Calculated properties

According to r2SCAN with half a core hole, an O atom (neighbours Ga at 2.02 Å (which has 4 O), Zn at 2.03 Å (4 O), In at 2.14 Å (5 O), In at 2.15 Å (5 O); 2.39 Å from the defect) at an O vacancy (charge 0; the missing O was bonded to 1 In, 1 Ga and 2 Zn; nearest metals Ga at 1.7 Å, In at 1.8 Å, Zn at 1.9 Å, Zn at 2.8 Å and Zn at 2.9 Å) in a-In–Ga–Zn–O with cation ratio In:Ga:Zn = 5:1:6 (broadened by 1 eV, energy scale aligned to the experimental peak of ZnO) (remark: such values missed their lab check; a learned potential made the glass) has an oxygen K-edge photoabsorption onset (defined by σ reaching 0.25 Mb) of 531.73 eV, an O K-edge XAS centroid (528–548 eV) of 538.48 eV, an O K-edge NEXAFS peak position (1st of 2) of 533.8 eV and an O K-edge NEXAFS peak energy (2nd peak out of 2) of 537.9 eV. According to r2SCAN with half a core hole, an O atom (of a hydroxyl; neighbours Zn at 1.98 Å (which has 4 O), In at 2.19 Å (5 O), In at 2.53 Å (6 O); H at 0.970 Å; 0.97 Å from the defect) at interstitial H (charge +1; as a hydroxyl; nearest metals Zn at 2.3 Å, In at 2.6 Å, In at 2.8 Å, Ga at 2.8 Å and Zn at 3.3 Å) in a-In–Ga–Zn–O with cation ratio In:Ga:Zn = 1:1:2 (broadened by 1 eV, energy scale aligned to the experimental peak of ZnO) (remark: such values missed their lab check; a learned potential made the glass) has an oxygen K-edge photoabsorption onset (defined by σ reaching 0.25 Mb) of 533.65 eV, an O K-edge XAS centroid (528–548 eV) of 539.85 eV, an O K-edge NEXAFS peak position (1st of 3) of 536.3 eV, an O K-edge NEXAFS peak energy (2nd peak out of 3) of 538.3 eV and a hν at O K-edge XAS peak 3 of 3 of 543.9 eV. At the r2SCAN with a full core hole level, an O atom (of a hydroxyl; neighbours Zn at 1.97 Å (which has 5 O), In at 2.10 Å (6 O); H at 1.011 Å; 1.01 Å from the defect) at interstitial H (charge +1; as a hydroxyl; nearest metals Zn at 2.3 Å, In at 2.5 Å, Zn at 2.7 Å, Zn at 2.7 Å and Zn at 2.8 Å) in amorphous InZnO_x (In/Zn = 1/3) (broadened by 1 eV, energy scale aligned to the experimental peak of ZnO) (remark: such values missed their lab check; a learned potential made the glass; includes a lasting rearrangement of the glass) shows an oxygen K-edge photoabsorption onset (defined by σ reaching 0.25 Mb) of 533.01 eV, an O K-edge XAS centroid (528–548 eV) of 539.53 eV and a X-ray energy at which the O K-edge absorption has its only peak of 539.3 eV. At the r2SCAN with a full core hole level, an O atom (neighbours Ga at 1.79 Å (which has 4 O), Ga at 1.88 Å (3 O), Zn at 2.03 Å (6 O); 2.68 Å from the defect) at an O vacancy (charge 0; the missing O was bonded to 1 In and 2 Ga; nearest metals Ga at 1.2 Å, In at 1.9 Å, Ga at 2.1 Å, Ga at 3.3 Å and Zn at 3.4 Å) in a-In–Ga–Zn–O with cation ratio In:Ga:Zn = 2:1:2 (broadened by 1 eV, energy scale aligned to the experimental peak of ZnO) (remark: such values missed their lab check; a learned potential made the glass; it may ionize in a larger cell) shows an oxygen K-edge photoabsorption onset (defined by σ reaching 0.25 Mb) of 532.40 eV, an O K-edge XAS centroid (528–548 eV) of 538.78 eV, an O K-edge NEXAFS peak position (1st of 3) of 535.4 eV, an O K-edge NEXAFS peak energy (2nd peak out of 3) of 537.6 eV and a hν at O K-edge XAS peak 3 of 3 of 543.0 eV. According to r2SCAN with a full core hole, an O atom (neighbours Ga at 1.85 Å (which has 4 O), Ga at 1.89 Å (4 O), Zn at 1.93 Å (4 O)) in amorphous InGaZnO4 (defect-free, melt-quenched sample 5, broadened by 1 eV, energy scale aligned to the experimental peak of ZnO) (remark: such values missed their lab check; a learned potential made the glass) has an oxygen K-edge photoabsorption onset (defined by σ reaching 0.25 Mb) of 532.69 eV, an O K-edge XAS centroid (528–548 eV) of 538.38 eV and a X-ray energy at which the O K-edge absorption has its only peak of 535.5 eV. At the r2SCAN with a full core hole level, an O atom (neighbours Ga at 1.85 Å (which has 4 O), Ga at 1.85 Å (4 O), Zn at 1.89 Å (3 O); 2.84 Å from the defect) at an O vacancy (charge 0; the missing O was bonded to 2 Ga and 1 Zn; nearest metals Ga at 1.5 Å, Ga at 1.8 Å, Zn at 2.7 Å, Ga at 3.4 Å and Zn at 3.5 Å) in amorphous In-Ga-Zn oxide (In:Ga:Zn = 1:3:2) (1 eV broadening, energy scale calibrated to ZnO's measured peak) (remark: such values missed their lab check; a learned potential made the glass) shows an oxygen K-edge photoabsorption onset (defined by σ reaching 0.25 Mb) of 532.98 eV, an O K-edge XAS centroid (528–548 eV) of 538.73 eV, an O K-edge NEXAFS peak position (1st of 2) of 535.5 eV and an O K-edge NEXAFS peak energy (2nd peak out of 2) of 547.1 eV. At the r2SCAN with a full core hole level, an O atom (neighbours Zn at 2.16 Å (which has 4 O), Zn at 2.27 Å (4 O), In at 2.30 Å (5 O), In at 2.35 Å (6 O), In at 2.40 Å (6 O)) in amorphous InZnO_x (In/Zn = 1/1) (defect-free, melt-quenched sample 4, broadened by 1 eV, energy scale aligned to the experimental peak of ZnO) (remark: such values missed their lab check; a learned potential made the glass) shows an oxygen K-edge photoabsorption onset (defined by σ reaching 0.25 Mb) of 531.15 eV, an O K-edge XAS centroid (528–548 eV) of 537.48 eV, an O K-edge NEXAFS peak position (1st of 2) of 532.7 eV and an O K-edge NEXAFS peak energy (2nd peak out of 2) of 536.8 eV. According to r2SCAN with a full core hole, an O atom (neighbours Ga at 1.89 Å (which has 4 O), Ga at 2.11 Å (5 O), In at 2.16 Å (5 O), Zn at 2.17 Å (4 O); 1.68 Å from the defect) at an O vacancy (charge +2; the missing O was bonded to 1 In, 1 Ga and 1 Zn; nearest metals Zn at 2.0 Å, Ga at 2.5 Å, In at 2.5 Å, Zn at 3.2 Å and Ga at 3.6 Å) in a-In–Ga–Zn–O with cation ratio In:Ga:Zn = 4:2:3 (broadened by 1 eV, energy scale aligned to the experimental peak of ZnO) (remark: such values missed their lab check; a learned potential made the glass) has an oxygen K-edge photoabsorption onset (defined by σ reaching 0.25 Mb) of 532.65 eV, an O K-edge XAS centroid (528–548 eV) of 538.38 eV, an O K-edge NEXAFS peak position (1st of 2) of 534.2 eV and an O K-edge NEXAFS peak energy (2nd peak out of 2) of 537.6 eV. At the r2SCAN with half a core hole level, an O atom (neighbours Ga at 1.81 Å (which has 5 O), In at 2.08 Å (5 O), In at 2.09 Å (6 O)) in amorphous InGaO_x (In/Ga = 3/1) (defect-free, melt-quenched sample 1, broadened by 1 eV, energy scale aligned to the experimental peak of ZnO) (remark: such values missed their lab check; a learned potential made the glass) shows an oxygen K-edge photoabsorption onset (defined by σ reaching 0.25 Mb) of 531.79 eV, an O K-edge XAS centroid (528–548 eV) of 539.15 eV, an O K-edge NEXAFS peak position (1st of 4) of 535.0 eV, an O K-edge NEXAFS peak energy (2nd peak out of 4) of 536.3 eV, a hν at O K-edge XAS peak 3 of 4 of 540.2 eV and an O K-edge XAS peak position (4th of 4 peaks) of 543.0 eV. At the r2SCAN with a full core hole level, an O atom (neighbours Ga at 1.91 Å (which has 4 O), Zn at 2.04 Å (4 O), In at 2.14 Å (5 O), In at 2.21 Å (6 O); 3.8 Å from the defect) at an O vacancy (charge +2; the missing O was bonded to 2 In, 1 Ga and 1 Zn; nearest metals Ga at 2.3 Å, In at 2.3 Å, In at 2.5 Å, Zn at 2.7 Å and In at 3.6 Å) in amorphous In-Ga-Zn oxide (In:Ga:Zn = 4:1:1) (1 eV broadening, energy scale calibrated to ZnO's measured peak) (remark: such values missed their lab check; a learned potential made the glass; includes a lasting rearrangement of the glass) shows an oxygen K-edge photoabsorption onset (defined by σ reaching 0.25 Mb) of 532.31 eV, an O K-edge XAS centroid (528–548 eV) of 538.77 eV, an O K-edge NEXAFS peak position (1st of 3) of 534.0 eV, an O K-edge NEXAFS peak energy (2nd peak out of 3) of 540.3 eV and a hν at O K-edge XAS peak 3 of 3 of 545.0 eV. At the r2SCAN with a full core hole level, an O atom (neighbours Ga at 1.81 Å (which has 4 O), In at 2.08 Å (6 O), In at 2.17 Å (5 O)) in a-In–Ga–Zn–O with cation ratio In:Ga:Zn = 3:1:1 (defect-free, melt-quenched sample 4, broadened by 1 eV, energy scale aligned to the experimental peak of ZnO) (remark: such values missed their lab check; a learned potential made the glass) shows an oxygen K-edge photoabsorption onset (defined by σ reaching 0.25 Mb) of 531.56 eV, an O K-edge XAS centroid (528–548 eV) of 538.53 eV, an O K-edge NEXAFS peak position (1st of 4) of 532.9 eV, an O K-edge NEXAFS peak energy (2nd peak out of 4) of 537.6 eV, a hν at O K-edge XAS peak 3 of 4 of 539.7 eV and an O K-edge XAS peak position (4th of 4 peaks) of 542.1 eV. At the r2SCAN with a full core hole level, an O atom (neighbours Zn at 1.94 Å (which has 4 O), In at 2.07 Å (5 O), In at 2.19 Å (6 O), Ga at 2.32 Å (5 O)) in a-In–Ga–Zn–O with cation ratio In:Ga:Zn = 2:1:1 (defect-free, melt-quenched sample 1, broadened by 1 eV, energy scale aligned to the experimental peak of ZnO) (remark: such values missed their lab check; a learned potential made the glass) shows an oxygen K-edge photoabsorption onset (defined by σ reaching 0.25 Mb) of 531.70 eV, an O K-edge XAS centroid (528–548 eV) of 538.40 eV, an O K-edge NEXAFS peak position (1st of 4) of 533.8 eV, an O K-edge NEXAFS peak energy (2nd peak out of 4) of 536.1 eV, a hν at O K-edge XAS peak 3 of 4 of 537.9 eV and an O K-edge XAS peak position (4th of 4 peaks) of 540.6 eV. At the LAK with a full core hole on r2SCAN geometries level, an O atom (neighbours Ga at 1.78 Å (which has 4 O), Ga at 1.78 Å (4 O); 3.63 Å from the defect) at an O vacancy (charge 0; the missing O was bonded to 3 Ga; nearest metals Ga at 1.3 Å, Ga at 1.7 Å, Ga at 2.4 Å, Ga at 3.3 Å and Ga at 3.7 Å) in amorphous Ga2O3 (broadened by 1 eV, energy scale aligned to the experimental peak of ZnO) (remark: such values missed their lab check; a learned potential made the glass) shows an oxygen K-edge photoabsorption onset (defined by σ reaching 0.25 Mb) of 531.53 eV, an O K-edge XAS centroid (528–548 eV) of 538.66 eV, an O K-edge NEXAFS peak position (1st of 4) of 533.3 eV, an O K-edge NEXAFS peak energy (2nd peak out of 4) of 535.7 eV, a hν at O K-edge XAS peak 3 of 4 of 539.5 eV and an O K-edge XAS peak position (4th of 4 peaks) of 543.6 eV. According to r2SCAN with half a core hole, an O atom (neighbours Zn at 2.02 Å (which has 5 O), In at 2.12 Å (5 O), In at 2.19 Å (6 O), In at 2.23 Å (6 O); 2.54 Å from the defect) at an O vacancy (charge 0; the missing O was bonded to 4 In; nearest metals In at 1.7 Å, In at 2.3 Å, In at 2.6 Å, In at 2.7 Å and Ga at 3.4 Å) in a-In–Ga–Zn–O with cation ratio In:Ga:Zn = 10:1:1 (broadened by 1 eV, energy scale aligned to the experimental peak of ZnO) (remark: such values missed their lab check; a learned potential made the glass; it may ionize in a larger cell) has an oxygen K-edge photoabsorption onset (defined by σ reaching 0.25 Mb) of 531.05 eV, an O K-edge XAS centroid (528–548 eV) of 538.39 eV, an O K-edge NEXAFS peak position (1st of 2) of 534.8 eV and an O K-edge NEXAFS peak energy (2nd peak out of 2) of 539.8 eV. At the r2SCAN with half a core hole level, an O atom (neighbours In at 2.08 Å (which has 5 O), In at 2.11 Å (5 O), In at 2.19 Å (6 O)) in amorphous In2O3 (defect-free, melt-quenched sample 2, broadened by 1 eV, energy scale aligned to the experimental peak of ZnO) (remark: such values missed their lab check; a learned potential made the glass) shows an oxygen K-edge photoabsorption onset (defined by σ reaching 0.25 Mb) of 530.79 eV, an O K-edge XAS centroid (528–548 eV) of 538.34 eV, an O K-edge NEXAFS peak position (1st of 4) of 532.9 eV, an O K-edge NEXAFS peak energy (2nd peak out of 4) of 535.1 eV, a hν at O K-edge XAS peak 3 of 4 of 539.6 eV and an O K-edge XAS peak position (4th of 4 peaks) of 546.6 eV. At the LAK with a full core hole on r2SCAN geometries level, an O atom (neighbours Zn at 1.93 Å (which has 4 O), Zn at 1.94 Å (4 O), Zn at 2.01 Å (4 O), Ga at 2.02 Å (5 O)) in a-In–Ga–Zn–O with cation ratio In:Ga:Zn = 1:2:1 (defect-free, melt-quenched sample 4, broadened by 1 eV, energy scale aligned to the experimental peak of ZnO) (remark: such values missed their lab check; a learned potential made the glass) shows an oxygen K-edge photoabsorption onset (defined by σ reaching 0.25 Mb) of 532.41 eV, an O K-edge XAS centroid (528–548 eV) of 538.76 eV, an O K-edge NEXAFS peak position (1st of 3) of 534.6 eV, an O K-edge NEXAFS peak energy (2nd peak out of 3) of 536.7 eV and a hν at O K-edge XAS peak 3 of 3 of 542.9 eV. According to r2SCAN with half a core hole, an O atom (neighbours Zn at 1.94 Å (which has 4 O), Zn at 1.97 Å (4 O), Zn at 2.13 Å (4 O), In at 2.13 Å (6 O)) in a-In–Ga–Zn–O with cation ratio In:Ga:Zn = 1:1:4 (defect-free, melt-quenched sample 1, broadened by 1 eV, energy scale aligned to the experimental peak of ZnO) (remark: such values missed their lab check; a learned potential made the glass) has an oxygen K-edge photoabsorption onset (defined by σ reaching 0.25 Mb) of 531.69 eV, an O K-edge XAS centroid (528–548 eV) of 538.60 eV, an O K-edge NEXAFS peak position (1st of 4) of 534.0 eV, an O K-edge NEXAFS peak energy (2nd peak out of 4) of 535.6 eV, a hν at O K-edge XAS peak 3 of 4 of 537.4 eV and an O K-edge XAS peak position (4th of 4 peaks) of 543.4 eV. At the r2SCAN with a full core hole level, an O atom (of a hydroxyl; neighbours Zn at 2.03 Å (which has 4 O), Zn at 2.08 Å (4 O), In at 2.28 Å (6 O); H at 0.996 Å; 1.0 Å from the defect) at interstitial H (charge +1; as a hydroxyl; nearest metals Zn at 2.3 Å, Zn at 2.6 Å, In at 2.6 Å, In at 2.6 Å and Ga at 2.8 Å) in a-In–Ga–Zn–O with cation ratio In:Ga:Zn = 5:1:3 (broadened by 1 eV, energy scale aligned to the experimental peak of ZnO) (remark: such values missed their lab check; a learned potential made the glass) shows an oxygen K-edge photoabsorption onset (defined by σ reaching 0.25 Mb) of 533.70 eV, an O K-edge XAS centroid (528–548 eV) of 539.24 eV and a X-ray energy at which the O K-edge absorption has its only peak of 538.6 eV.